First-principles data

Compound; Space group; System; Theory; Remark; Result
SiO₂ (silicon(IV) oxide); P6₃22; point defect Nb_Si, 1 of 12 replaced; PET-OMat-S (machine-learned potential); doubtful: the cell's symmetry or starting geometry may have kept it from a lower structure; substitution energy 2.0 eV
(0 1 0) ordered CdS₀.₂Se₀.₄Te₀.₄ surface; Cm; 8.8-Å-thick slab; HSE06; -; ionization energy 6.1 eV
HfGeO₄ (hafnium germanate); P4/nbm; point defect Ti_Hf, 1 of 8 replaced; LDA; -; "calculated widest gap near the Fermi level 2.163 eV; calculated gap between filled and empty levels 2.163 eV"
(1 1 0) Cs₂RbAsF₆ surface; Fm3̄m; 10.0-Å-thick slab; r2SCAN+rVV10; -; ionization energy 5.2 eV
CsHgFCl2; P21/m; -; r²SCAN; doubtful; hole mass (harmonic mean over directions) 3.298 m_e
ordered Cd₀.₂Hg₀.₄Zn₀.₄S; R3m; -; Stillinger-Weber (force field); -; "elastic constant C44 26.48 GPa; Poisson's ratio (Hill average) 0.328; longitudinal speed of sound in a polycrystal 4.575 km/s; transverse speed of sound in a polycrystal 2.315 km/s; elastic Debye temperature 272.5 K"
Pt2CuZn; R-3m; (11-20) surface, 6.9 Å film; optB88-vdW; doubtful: it includes the strain energy of another functional's geometry; surface energy 1.8 J/m²
(0 1 0) TlNi₃O₆ surface; C2/m; 8.4-Å-thick slab; r²SCAN; -; magnetic moment 0.1 μB per atom
Li₂RhGa; F4̄3m; -; optB88-vdW; -; density of states within about 0.4 eV of the Fermi level 0.315 states/eV per atom
V₂Ir₉Zn; P4/mmm; point defect Cr_V, 1 of 8 replaced; PBEsol; -; density of states within about 0.4 eV of the Fermi level 0.782 states/eV per atom
ordered TiBr₀.₅I₂.₅; Amm2; point defect S_I (site 2 of 3), 1 of 20 replaced; PET-OMat-S+D3(BJ) (machine-learned potential); -; substitution energy -0.1 eV
ordered CdS₀.₂₅Te₀.₇₅; Pmn2₁; -; PBEsol; -; formation energy -0.4 eV per atom
RuRh₂; I4/mmm; -; PBEsol; -; formation energy 0.0 eV per atom
(112̄0) IrCo₂Ni surface; P6̄m2; 6.5-Å-thick slab; r²SCAN; -; "density of states within about 0.2 eV of the Fermi level 0.837 states/eV per atom; spin polarisation near the Fermi level -52.55 %; largest spin moment on one atom 2.190 μB"
Pb₃Sn₂SeTe₄; Imm2; -; LDA; -; calculated smallest direct gap 0.181 eV
chalcopyrite MgSiP2; I-42d; Ir substituting for Mg, 1 in 10; vdW-DF-cx; doubtful: the moment doesn't fit the electron count, so bands are partly filled on this k-mesh; "net spin moment of the cell 0.549 μB; largest spin moment on one atom 0.191 μB"